First-principles data

crystal; symmetry; theory; remark; result
RuNi3Si2; P-6m2; RPA@r2SCAN; -; enthalpy of formation -0.30 eV atom⁻¹
BiCuO2; Immm, No. 71; LDA; doubtful: it includes the strain energy of another functional's geometry; enthalpy of formation -1.04 eV atom⁻¹
YbNaF3; Pm-3m, No. 221; HSE06+BSE; -; "binding energy of the first direct exciton 1.416 eV; lowest bright exciton energy 5.691 eV; onset energy of strong light absorption (abs. coeff. 10/μm) 5.523 eV; R(589 nm) 3.735 %; real part of the complex refractive index at 589 nm 1.479"
SnMnTl4F12; R-3m, No. 166; r2SCAN; -; "lattice constant a 6.050 Å; lattice constant c 29.58 Å; crystal density 6.475 g/cm³; avg. NN distance r_NN 2.141 Å; shortest Tl–X distance (X in the first shell) 2.982 Å; longest center-to-vertex distance in the Tl coordination polyhedron 3.088 Å"